DFT results

Calculations on K2TlBO3 [Pmmn] with r2SCAN shifted to the HSE06 gap yield an onset of direct absorption at 1 per μm of 3.51 eV, a calculated onset above band gap of 0.02 eV, an onset of direct absorption at 10 per μm of 4.44 eV, a direct absorption at 589 nm of 0.00 per μm and an efficiency of an ideal solar cell 0.5 μm thick by direct absorption of 1.2 %.

Calculations on Ag₅Ca₂ [Ibam, No. 72] with r2SCAN yield a plasma frequency of 4.40 eV, a rms Fermi velocity of 6.40 ×10⁵ m/s, a resistivity times mean free path of 17.2 ×10⁻¹⁶ Ω m², a lowest plasma frequency of 4.17 eV, a highest plasma frequency of 4.74 eV and a resistivity times mean free path along best axis of 15.6 ×10⁻¹⁶ Ω m².

With HSE06, we obtain for Zn₃La₄O₉ [Pnma, No. 62] a calculated least direct gap of 3.43 eV and a calculated band gap with spin-orbit coupling of 3.43 eV.

With r2SCAN, we obtain for GaZr₂ [P6₃/mmc, No. 194] a nearest neighbours (Zr–Ga) of 2.81 Å and a nearest neighbours (Zr–Zr) of 2.93 Å.

Calculations on IrNb₂Ta [P4₂/mmc, No. 131] with r2SCAN yield a bulk modulus of 242 GPa.

With r2SCAN, we obtain for Pt₆RhSc [P4/mmm, No. 123] a colour CIELAB (L*) of 84, a colour CIELAB (a*) of -3, a colour CIELAB (b*) of 0.00 and a colour CIELAB (C*) of 3.

Calculations on β-silver vanadium trioxide [C2/m, No. 12] with HSE06 yield a calculated band gap of 3.32 eV.

Calculations on SnIn₅Mg₈ [I4̄, No. 82] with r2SCAN yield a calculated band gap of 0.00 eV.

Calculations on SrLiKCl₄ [P2₁/m, No. 11] with r2SCAN+rVV10 shifted to the HSE06 gap yield an onset of direct absorption at 1 per μm of 6.71 eV, a calculated onset above band gap of 0.26 eV, an onset of direct absorption at 10 per μm of 7.45 eV, a direct absorption at 589 nm of 0.00 per μm and an efficiency of an ideal solar cell 0.5 μm thick by direct absorption of 0.0 %.

Calculations on Ni₁₁Y₃Ge₄ [P6₃/mmc, No. 194] with r2SCAN yield an electrons per atom (filled shells, Y 4d) of 2.4, a band centre from the Fermi level (filled shells, Y 4d) of -2.73 eV, an electrons per atom (filled shells, Ni 3d) of 8.9, a band centre from the Fermi level (filled shells, Ni 3d) of -1.89 eV, an electrons per atom (filled shells, Ge 4s) of 1.4 and a band centre from the Fermi level (filled shells, Ge 4s) of -9.54 eV.

With r2SCAN+U, we obtain for V₂ZnCaO₆ [P1̄, No. 2] a field gradient Vzz (Ca) of -2.33 ×10²¹ V/m², a field gradient's asymmetry (Ca) of 0.81, a quadrupole coupling size (Ca) of 2.30 MHz, a highest NQR line (Ca) of 0.459 MHz, a field gradient Vzz (Zn) of -3.83 ×10²¹ V/m² and a field gradient's asymmetry (Zn) of 0.86.

With r2SCAN+U, we obtain for PtNiNa₂O₄ [P2/m, No. 10] a hole mass (along b) of 0.86 m_e and a hole mass (along a) of 11 m_e.

Calculations on CsGeTaSe₅ [P1̄, No. 2] with r2SCAN+rVV10 yield a volume of 28.9 Å³/atom.

With r2SCAN, we obtain for UFeAs2 [P4/nmm] a mean Bader charge (U) of 1.55 e, a mean Bader charge (Fe) of 0.31 e and a mean Bader charge (As) of -0.93 e.

Calculations on Ac2NiMnO6 [C2/m] with r2SCAN yield a mean spins with what they induce (Ni) of 1.79 μB and a mean spins with what they induce (Mn) of 3.19 μB.

With r2SCAN, we obtain for YPd4Ga6 [P-6m2] an energy of formation of -0.64 eV/atom.